formula & space group & case & functional & remark & result \\
\hline
BaAu$_{2}$Al$_{3}$ & P6/mmm & - & BLYP & - & electronic DOS in a window of about ±0.2 eV centered on the Fermi energy 0.419 states/eV per atom \\
Y$_{2}$TeS & R$\bar{3}$m & - & SevenNet-l3i5 (machine-learned potential) & - & isotropic shear modulus μ (Hill approximation) 29.95 GPa; Young's modulus (Voigt–Reuss–Hill average) 78.63 GPa; C$_{11}$ 105.0 GPa; C$_{12}$ 43.19 GPa; C$_{13}$ 55.76 GPa; C$_{33}$ 112.9 GPa \\
Ba2Ca2As2O & I4/mmm & - & optB88-vdW & - & calculated minimum direct energy gap 0.456 eV \\
Ga$_{2}$Al$_{2}$N$_{3}$Sb & Amm2 & - & DFT-PBEsol & without LO-TO splitting & maximum zone-center phonon frequency (no LO-TO splitting) 713 cm-1 \\
LaCu3 & R-3m & - & PET-OMat-S (machine-learned potential) & without LO-TO splitting & maximum zone-center phonon frequency (no LO-TO splitting) 208 cm-1 \\
HfZrMoRh & F-43m & - & hybrid DFT (HSE06) & - & calculated E$_{g}$ 0.00 eV \\
Na4BaBi2 & R-3m & - & hybrid DFT (HSE06) & - & lowest optical-branch frequency at the BZ center (negative for an imaginary mode) 43.30 cm-1 \\
Pb$_{2}$SeTe & Pmm2 & uniaxially strained by +0.8% along [010] & PET-MAD-S 1.6 (machine-learned potential) & - & strain energy 0.552 meV atom⁻¹; stress along the uniaxial loading direction (positive for tension) 0.689 GPa \\
SrNi$_{3}$Si$_{2}$ & P6/mmm & - & revTPSS & - & calculated E$_{g}$ 0.00 eV \\
In$_{4}$Sn$_{4}$Bi$_{3}$Sb & P$\bar{4}$3m & - & DFT (LDA) & doubtful & electronic DOS in a window of about ±0.4 eV centered on the Fermi energy 0.462 states/eV per atom \\
AuCu2 & Immm & - & DFT-PBEsol & without LO-TO splitting & maximum zone-center phonon frequency (no LO-TO splitting) 204 cm-1 \\
CsCaAt$_{3}$ & P6$_{3}$/mmc & - & r²SCAN+D3(BJ)-ATM & - & ΔH$_{f}$ -1.86 eV per atom \\